Computed values

A 2D slab of ZrTiS4 (space group No. 10) (number of layers: 1) was studied in BEEF-vdW, where its cleavage energy equals 0.23 J/m^2. The (10-10) surface of BaCa6 (space group R-3) (4.7 Å film) was studied in r²SCAN, where its calculated band-gap energy equals 0.00 eV. Within SevenNet-l3i5+D3(BJ) (machine-learned potential), ScAlTaNbO8 (space group No. 8) is found to have a formation energy from the elements of -2.96 eV/atom. Germanium substituting for oxygen (Ge_O) in pyrite-type IrO2 (1 of 32 replaced) was studied in r²SCAN, where its density of states within about 0.4 eV of the Fermi energy equals 0.597 states/eV per atom. Germanium substituting for gallium (Ge_Ga) in Ta4GaTe4Se4 (space group No. 216) (1 of 4 replaced) was studied in PET-MAD-S 1.6 (machine-learned potential), where its substitutional energy equals 0.91 eV. TiV2Cr (space group No. 123) was studied in LDA (remark: doubtful: it includes the strain energy of another functional's geometry), where its formation energy from the elements equals 0.03 eV/atom. Within r²SCAN+SOC, BaSrMgTaO6 (space group No. 216) is found to have a density of states within about 0.4 eV of the Fermi energy of 0.673 states/eV per atom. VFeNiZn3 (space group No. 139) was studied in PBEsol (remark: doubtful), where its cell volume per atom equals 12.3 Å³/atom. A neutral indium-site vacancy (V_In) in In2Au4SbBi (space group No. 139) (relative to the pure elements, supercell of 32 atoms) was studied in PBEsol (remark: doubtful: it relaxed to a cell whose proportions differ from the given one's by over 8%), where its defect formation enthalpy ΔH_f equals 1.01 eV. Within PBEsol, a neutral thorium-site vacancy (V_Th) (next to 1 N and 3 O) in Th2NAsO (space group No. 156) (relative to the pure elements, supercell of 30 atoms) is found to have a defect formation enthalpy ΔH_f of 7.61 eV. Within r²SCAN+rVV10+SOC, aluminum substituting for indium (Al_In) (site 2 of 2) in In4Ga2P3Sb3 (space group No. 1) (1 of 8 replaced) (remark: doubtful: it includes the strain energy of another functional's geometry) is found to have a substitutional energy of -0.29 eV. Within OFR2, Ra2ScPtO6 (space group No. 225) is found to have a density of states within about 0.4 eV of the Fermi energy of 0.554 states/eV per atom. InGa3Al8As12 (space group No. 8) was studied in LDA (remark: doubtful: it includes the strain energy of another functional's geometry), where its ΔE_mix vs. Imm2 InAl2As3 and Imm2 GaAl2As3 equals 1.942 meV per atom. Ni4AuS8 (space group No. 216) was studied in HSE06, where its density of states within about 0.4 eV of the Fermi energy equals 0.393 states/eV per atom. Within PBEsol, a neutral Zn vacancy (8-fold site) in BaMg6Zn4 (space group P-6m2) (33-atom cell) is found to have a density of states within about 0.4 eV of the Fermi energy of 0.445 states/eV per atom. Bi substituting for S in AgPS (space group Pnma) (1 in 8) was studied in PBEsol, where its substitutional energy equals 1.52 eV.